Simulation summary

According to r²SCAN+D3, the (0001) facet of Cd<sub>3</sub>(OH)BrCl<sub>4</sub> (R-3m, No. 166) has an ionization potential (semilocal DFT) of 8.31 eV and an electron affinity (semilocal DFT) of 6.85 eV.
According to r²SCAN+rVV10, the (01-12) facet of magnesium cobalt aluminum oxide Mg<sub>2</sub>CoAl<sub>3</sub>O<sub>8</sub> (R-3m, No. 166) (remark: from the mean of two faces 0.4 eV apart) has an ionization potential (semilocal DFT) of 5.50 eV and an electron affinity (semilocal DFT) of 3.28 eV.
At the r²SCAN+rVV10 level, the (001) facet of LiAl<sub>2</sub>SbTe<sub>2</sub> (I-4m2, No. 119) (against: TiO2) shows an ionization potential (semilocal DFT) of 3.96 eV and an electron affinity (semilocal DFT) of 2.33 eV.
According to r²SCAN+rVV10, the (10-14) surface of SrGe(BO3)2 (R-3) has an ionization potential (semilocal DFT) of 7.29 eV and an electron affinity (semilocal DFT) of 1.95 eV.
At the r²SCAN+rVV10 level, the (100) facet of lithium thallium oxide LiTlO<sub>2</sub> (I4<sub>1</sub>/amd, No. 141) (against: TiO2) (remark: about 0.5 eV more on a face of like energy) shows an ionization potential (semilocal DFT) of 5.31 eV and an electron affinity (semilocal DFT) of 4.69 eV.
At the r²SCAN+rVV10 level, the (110) facet of Zn<sub>3</sub>(BO<sub>3</sub>)<sub>2</sub> (P-1, No. 2) (against: CdTe) shows an ionization potential (semilocal DFT) of 7.13 eV and an electron affinity (semilocal DFT) of 3.66 eV.
According to r²SCAN+rVV10, the (01-11) facet of Sr<sub>2</sub>SF<sub>2</sub> (P-3m1, No. 164) has an ionization potential (semilocal DFT) of 5.01 eV and an electron affinity (semilocal DFT) of 1.21 eV.
At the r²SCAN+U+rVV10 level, the (0001) surface of NiTcAsO7 (P-3) shows an ionization potential (semilocal DFT) of 9.00 eV and an electron affinity (semilocal DFT) of 5.75 eV.